gaseous Al(CH3)I2, p = 10 Pa, p(N$_2$) = 100 Pa by unimolecular rate theory on ωB97M-V//PBE0-D3(BJ) (remark: this method missed its lab check on main-group rates) -> log10 of an upper bound on the total one-step unimolecular decomposition rate in s⁻¹ (100 °C) -29.4, log10 of an upper bound on the total one-step unimolecular decomposition rate in s⁻¹ (200 °C) -19.5, log10 of an upper bound on the total one-step unimolecular decomposition rate in s⁻¹ (300 °C) -13.2, log10 of an upper bound on the total one-step unimolecular decomposition rate in s⁻¹ (400 °C) -8.9, temperature at which an upper bound on the total one-step unimolecular decomposition rate reaches 0.01 s⁻¹ 685 °C
gaseous PtF4, p = 10 Pa, p(N$_2$) = 100 Pa by unimolecular rate theory on PBE0-D3(BJ) (remark: the same calculation in ωB97M-V missed its lab check on main-group rates; spin-orbit coupling is treated only roughly) -> log10 of an upper bound on the total one-step unimolecular decomposition rate in s⁻¹ (100 °C) -24.1, log10 of an upper bound on the total one-step unimolecular decomposition rate in s⁻¹ (200 °C) -16.1, log10 of an upper bound on the total one-step unimolecular decomposition rate in s⁻¹ (300 °C) -11.0, log10 of an upper bound on the total one-step unimolecular decomposition rate in s⁻¹ (400 °C) -7.5, temperature at which an upper bound on the total one-step unimolecular decomposition rate reaches 0.01 s⁻¹ 665 °C
gaseous CH2CHCHO, p = 10 Pa, p(N$_2$) = 100 Pa by unimolecular rate theory on r²SCAN-D4//PBE0-D3(BJ) (remark: the same calculation in ωB97M-V missed its lab check on main-group rates; faster routes may be missing) -> log10 of an upper bound on the total one-step unimolecular decomposition rate in s⁻¹ (100 °C) -30.8, log10 of an upper bound on the total one-step unimolecular decomposition rate in s⁻¹ (200 °C) -20.7, log10 of an upper bound on the total one-step unimolecular decomposition rate in s⁻¹ (300 °C) -14.1, log10 of an upper bound on the total one-step unimolecular decomposition rate in s⁻¹ (400 °C) -9.6, temperature at which an upper bound on the total one-step unimolecular decomposition rate reaches 0.01 s⁻¹ 705 °C
gaseous PtF6, 10 Pa in 100 Pa of N2 by unimolecular rate theory on ωB97M(2)//PBE0-D3(BJ) (remark: the same calculation in ωB97M-V missed its lab check on main-group rates; spin-orbit coupling is treated only roughly) -> log10 of an upper bound on the total one-step unimolecular decomposition rate in s⁻¹ (100 °C) -9.8, log10 of an upper bound on the total one-step unimolecular decomposition rate in s⁻¹ (200 °C) -4.5, log10 of an upper bound on the total one-step unimolecular decomposition rate in s⁻¹ (300 °C) -1.3, log10 of an upper bound on the total one-step unimolecular decomposition rate in s⁻¹ (400 °C) 0.8, temperature at which an upper bound on the total one-step unimolecular decomposition rate reaches 0.01 s⁻¹ 275 °C
gaseous Al(CH3)3, p = 10 Pa, p(N$_2$) = 100 Pa by unimolecular rate theory on ωB97M(2)//PBE0-D3(BJ) (remark: the same calculation in ωB97M-V missed its lab check on main-group rates) -> log10 of an upper bound on the total one-step unimolecular decomposition rate in s⁻¹ (100 °C) -31.6, log10 of an upper bound on the total one-step unimolecular decomposition rate in s⁻¹ (200 °C) -21.1, log10 of an upper bound on the total one-step unimolecular decomposition rate in s⁻¹ (300 °C) -14.3, log10 of an upper bound on the total one-step unimolecular decomposition rate in s⁻¹ (400 °C) -9.6, temperature at which an upper bound on the total one-step unimolecular decomposition rate reaches 0.01 s⁻¹ 660 °C
gaseous AlF, p = 10 Pa, p(N$_2$) = 100 Pa by unimolecular rate theory on r²SCAN-D4//PBE0-D3(BJ) (remark: the same calculation in ωB97M-V missed its lab check on main-group rates) -> log10 of an upper bound on the total one-step unimolecular decomposition rate in s⁻¹ (100 °C) -85.1, log10 of an upper bound on the total one-step unimolecular decomposition rate in s⁻¹ (200 °C) -65.7, log10 of an upper bound on the total one-step unimolecular decomposition rate in s⁻¹ (300 °C) -53.0, log10 of an upper bound on the total one-step unimolecular decomposition rate in s⁻¹ (400 °C) -44.2
gaseous CO, p = 10 Pa, p(N$_2$) = 100 Pa by unimolecular rate theory on ωB97M(2)//PBE0-D3(BJ) (remark: the same calculation in ωB97M-V missed its lab check on main-group rates) -> log10 of an upper bound on the total one-step unimolecular decomposition rate in s⁻¹ (100 °C) -142.8, log10 of an upper bound on the total one-step unimolecular decomposition rate in s⁻¹ (200 °C) -111.2, log10 of an upper bound on the total one-step unimolecular decomposition rate in s⁻¹ (300 °C) -90.6, log10 of an upper bound on the total one-step unimolecular decomposition rate in s⁻¹ (400 °C) -76.1
gaseous WBr5, 10 Pa in 100 Pa of N2 by unimolecular rate theory on CCSD(T)//PBE0-D3(BJ) (remark: the same calculation in ωB97M-V missed its lab check on main-group rates; spin-orbit coupling is treated only roughly) -> log10 of an upper bound on the total one-step unimolecular decomposition rate in s⁻¹ (100 °C) -10.4, log10 of an upper bound on the total one-step unimolecular decomposition rate in s⁻¹ (200 °C) -4.8, log10 of an upper bound on the total one-step unimolecular decomposition rate in s⁻¹ (300 °C) -1.4, log10 of an upper bound on the total one-step unimolecular decomposition rate in s⁻¹ (400 °C) 0.7, temperature at which an upper bound on the total one-step unimolecular decomposition rate reaches 0.01 s⁻¹ 280 °C